DFT results

With PBEsol on HSE06 geometries, we obtain for B on Ga's site next to P on N's site in wurtzite GaN in P63mc (charge +1, spin 1/2, about Cs symmetry, nucleus: Ga with 3 N at 1.92 to 1.93 Å and 1 P at 2.25 Å, 2.25 Å from the atom with the most spin, mean of 2 alike) (remark: this charge is never the stable one) an e²qQ/h for ⁶⁹Ga of 6.98 MHz and a spin density integrated over the atom's Voronoi cell of 0.010 electrons.

With r2SCAN+rVV10, we obtain for the etch step *InBr2 + HBr(g) → *InBr2-Br + H (on 1 Br) (HBr splitting its H-Br bond; once the site has reacted with 2 HBr) on pristine InAs(110) (computational cell spanning 1.57 nm² in the surface plane) (remark: the reference surface relaxed to a lower form; the saddle covers only a later part of the step; the site starts with other ligands than the equation's; charges from the smooth valence density) a total Bader charge of the gas-derived atoms at the transition state of -0.07 e.

With rev-vdW-DF2, we obtain for H2 on NH-precovered Rh(111) (7.9 NH/nm²) (1.01 nm² of surface per periodic cell) (remark: this method missed its lab check on clean surfaces; it may split as it lands; it binds differently on the clean surface) a shift in adsorption energy vs. the clean surface (positive if weaker) of 0.36 eV.

Calculations on the reaction SiH3Cl* → SiH2Cl* + H* on Si-terminated C54-TiSi2(111) precovered with 4.4 CH3CH(CH3)O per nm² (1.36 nm² cell) with harmonic transition-state theory on rev-vdW-DF2 (remark: this method missed its lab check on clean surfaces' barriers; the surface itself rearranges; the layer rearranges into a lower form than its reference; an adsorbed state may be short-lived; the layer has a lower arrangement that the search missed; counts from the reactant's rearranged layer; the top may be too high, as its layer is in a higher form than the reactant's; the search may have missed a lower arrangement of the layer) yield a log₁₀ of the forward rate constant kf (s⁻¹) at 200 °C of 6.1, a log₁₀ of the forward rate constant kf (s⁻¹) at 300 °C of 6.9 and a log₁₀ of the forward rate constant kf (s⁻¹) at 400 °C of 7.4.

Calculations on Cd on In's site next to Sn on In's site in zinc-blende InP in F-43m (in its lowest form at each charge) with r²SCAN yield a lowest principal value of the force dipole tensor at defect charge q = 0 (positive when it dilates the crystal) of -0.2 eV, a middle principal value of the elastic dipole tensor Pij at q = 0 (positive = expands the crystal) of 0.0 eV and a P1 in the 0 charge state (elastic dipole principal values ordered P1 ≥ P2 ≥ P3, positive for dilatation of the crystal) of 0.0 eV.

With harmonic transition-state theory on optB88-vdW//rev-vdW-DF2, we obtain for the reaction Co(tmeda)Cl* → Co(tmeda)* + Cl* on Co/Si-terminated CoSi2(110) (tmeda: tetramethylethylenediamine) (remark: the same calculation in rev-vdW-DF2 missed its lab check on barriers; only an estimate, as no saddle converged) a log₁₀ of the forward rate constant kf (s⁻¹) at 200 °C of 10.9, a log₁₀ of the forward rate constant kf (s⁻¹) at 300 °C of 11.2, a log₁₀ of the forward rate constant kf (s⁻¹) at 400 °C of 11.4 and a log10 of the reverse rate coefficient in s⁻¹ per surface site at 300 °C, for unit coverages of the reacting species of 7.1.

With harmonic transition-state theory on r2SCAN+rVV10//rev-vdW-DF2, we obtain for the reaction NiCp(NO)* → Ni(Cp)* + NO* on Si-terminated NiSi2(111) precovered with 7.8 Cl per nm² (1.15 nm² of surface per periodic cell) (remark: the same calculation in rev-vdW-DF2 missed its lab check on clean surfaces' barriers; an adsorbed state may be short-lived; the surface itself rearranges; the layer rearranges into a higher form than its reference, and a lower one may exist; only an estimate, as no saddle converged; may be too fast, as any rise to the separated fragments isn't counted) a log₁₀ of the forward rate constant kf (s⁻¹) at 200 °C of 1.4, a log₁₀ of the forward rate constant kf (s⁻¹) at 300 °C of 2.9 and a log₁₀ of the forward rate constant kf (s⁻¹) at 400 °C of 4.0.

With HSE, we obtain for an O vacancy near the interface of nitrided SiO2 on 4H-SiC(11-20) (2-coordinated site (all Si) in amorphous SiO2, 4.6 Å away from interface 1) (remark: one site in one model; one charge is only metastable; this method missed its lab check; includes rebonding) a total mass-weighted displacement, +2/0 of 17.9 amu^½ Å.

Calculations on the breaking of the Ge-Si bond in a cluster model of SiGe, GeH(SiH3)F-SiH3, on reaction with OH⁻ in the aqueous phase (3 additional explicit water molecules, 1 M etchant, associative mechanism) with ωB97M-V/SMD//B3LYP-D4 (remark: this method missed its lab check) yield a ΔG‡(TS2) with respect to the separated reactants for Ge–Si bond scission at 25 °C of 100.0 kJ/mol.

Calculations on CH3CHCH2* → CH2CHCH2* + H* on Ir(211) already carrying 7.3 × 10¹⁴ CO/cm² (1.09 nm² of surface per periodic cell) with harmonic transition-state theory on optB88-vdW//rev-vdW-DF2 (remark: the same calculation in rev-vdW-DF2 missed its lab check on clean surfaces' barriers; the layer rearranges into a higher form than its reference, and a lower one may exist; the layer has a lower arrangement that the search missed; the barrier may be too high, as the path starts above the reactants' lowest state) yield a log₁₀ of the forward rate constant kf (s⁻¹) at 200 °C of 8.0, a log₁₀ of the forward rate constant kf (s⁻¹) at 300 °C of 8.7 and a log₁₀ of the forward rate constant kf (s⁻¹) at 400 °C of 9.3.

With r²SCAN, we obtain for C replacing Si at the NiSi2(111)/TiN(111) coincidence interface (Si-terminated NiSi2, N-terminated TiN) (1 solute per 0.88 nm², 7:12 surface unit cell match, twist angle 10.9°, TiN strain -2.8% and -2.8%) (remark: not checked against measurements; an idealized interface, with no sites tried inside the TiN; the fracture surfaces are metastable; the conductor would break within itself first) a free-surface segregation energy from its most stable form, off the lattice sites beside an empty Si site, in bulk NiSi2 (negative if bound) (solute on the NiSi2 fracture surface) of -2.62 eV.

With r2SCAN+rVV10, we obtain for a free-standing rutile (P42/mnm) TiO2(110) slab with 6 cation layers ((2×1) slab cell, clean, 1 La-for-Ti and 1 F-for-O substitutions per 38 Å² surface unit cell, dopants at the slab centre) (remark: not checked against measurements) a mean Δ bond vector, doped vs undoped, cation layer 1 from the surface, symmetrized over both faces of 0.03 Å, a mean Δ bond vector, doped vs undoped, cation layer 2 from the surface, symmetrized over both faces of 0.10 Å and a mean Δ bond vector, doped vs undoped, cation layer 3 from the surface, symmetrized over both faces of 0.28 Å.

Calculations on C on N's site near the interface of Al2O3 on GaN(0001) (6.1 Å into the GaN from interface 2, the N face, (000-1), of GaN against Al2O3) with r²SCAN (remark: one site in one model; shallow levels aren't counted) yield an equilibrium charge state with EF = E_VBM of GaN of 0.00 e and an equilibrium charge state with EF at the conduction band edge of GaN of -1 e.

Calculations on a shorted capacitor of polar (Pca21) Hf0.5Zr0.5O2 (001) between W(110) electrodes (8 cation planes thick, ordered alloy, bcc W strained to fit the film, abrupt single-domain model, polarization counted from cubic fluorite, with 1/2 O removed and 1/2 N added for each outermost cation at its top interface, polarized away from the top interface) with PBEsol on r2SCAN+rVV10 geometries (remark: not checked against measurements) yield an out-of-plane electric field E_film (negative if opposed to the polarization P) of 2.3 MV/cm.

Calculations on V_O–2H complex near the interface of a-HfO2 on a-SiO2 (d_int = 0.8 Å (in a-SiO2, from interface #1)) with HSE (remark: one site in one model; not checked against measurements) yield a passivation reaction energy at the midgap Fermi level of amorphous HfO2, chemical potential set by H2 molecules (negative if exothermic) of 0.03 eV.

Calculations on initially bare bixbyite In2O3(111), after adsorbing 5.1 HBr per nm² (1.78 nm² cell) with r2SCAN+rVV10 (remark: a rebuilt layer, which a real surface needn't reach) yield a ⟨q_Bader⟩ before modification, lifted surface O bonded to 1 added H of -1.26 e, an average Bader atomic charge after the modification, for lifted surface O bonded to 1 of the added H of -1.23 e, an average pre-modification O–In bond distance over the unbroken backbonds of lifted surface O coordinated to 1 added H of 2.146 Å and a mean intact O–In back-bond length after modification for a raised surface O atom bound to 1 added H of 2.162 Å.